[r²SCAN] PtNi7 (Fm-3m), (100) facet, terminated by 4 Ni over Ni3Pt: work function = 4.92 eV
[r²SCAN+rVV10] SrSbAs (P21/m), (001) surface, ending in Sb over Sb: work function = 5.12 eV
[r²SCAN] epsilon-CoSi, (111) facet, terminated by half a plane of Si over 3 Co: work function = 4.95 eV; vs experiment: CoSi (P213): work function = 4.87 eV (polycrystal)
[r²SCAN] Mn2Sc (Cmcm), (110) facet, terminated by Sc2Mn over 2 Mn: work function = 3.71 eV
[r²SCAN] PdY2Si3 (Fmmm), (001) facet, terminated by half a plane of Y over 2 Si: work function = 2.93 eV
[r²SCAN] Hf4BN3 (Pm-3m), (210) facet, terminated by half a plane of Hf2N2 over Hf2BN: work function = 2.67 eV
[r²SCAN] ZnTi2N MAX phase, (10-11) facet, terminated by half a plane of N over Zn: work function = 3.83 eV
[r²SCAN] Zn3Hf2Mg (P4/mmm), (001) facet, terminated by Mg over Zn: work function = 3.54 eV